Ag₃(PO₄)₂ [P1, triclinic]
functional: r²SCAN shifted to the HSE06 gap
principal index of refraction at λ = 589 nm with vibration direction 13° from c: 2.41
refractive index at 589 nm for light polarized at 20° to a: 2.98
principal refractive index at 589 nm (15° from b): 2.51

Hf₄Ru₃Pd [Pmmm, orthorhombic]
functional: DFT-r2SCAN
optical dielectric constant (real part, 633 nm): 2.4
imaginary part of the dielectric function at 633 nm: 16

Cs3Ag2Br6 [I4/mmm]
functional: r²SCAN+rVV10
imaginary part of the interband dielectric function at 3 eV: 0.01
imaginary part of the interband dielectric function at 5 eV: 1.0

Li₂GaAlSe₄ [I-4, tetragonal]
functional: r²SCAN+SOC
r2SCAN Eg w/ SOC: 3.06 eV

RbAc(HF₂)₂F₂ [C2/c, monoclinic]
functional: r²SCAN shifted to the HSE06 gap
index of refraction for 589 nm light polarized perpendicular to the bc-plane: 1.46
index of refraction for b-polarized light (589 nm): 1.50
index of refraction for c-polarized light (589 nm): 1.50

Sr8BiSb5 [I-4]
functional: r²SCAN+rVV10
remark: metallic, and in good metals electrons carry most of the heat
K/G: 1.97
compressional wave velocity: 3.43 km s⁻¹
transverse sound velocity: 1.89 km s⁻¹
average sound velocity: 2.10 km s⁻¹
θD: 191 K
κph,min: 0.37 W m-1 K-1

Sc₃SbN₂ [P6₃/mmc, hexagonal]
functional: DFT-r2SCAN
unscreened Drude plasma energy: 4.82 eV
minimum unscreened plasma energy over polarizations: 3.14 eV
first (lowest) plasmon energy: 13.84 eV
localized surface plasmon resonance quality factor −ε1/ε2 at 633 nm: 0.59
solar absorptivity of the opaque material: 41 %
light transmittance τv of a 10 nm layer: 48 %

c-Zr3N4 [I-43d]
functional: DFT-r2SCAN
r2SCAN Eg w/o SOC: 1.01 eV
lab value: band gap 1.6 eV (cubic Th3P4 type, direct; spectroscopy combined with theory, soft X-ray spectroscopy)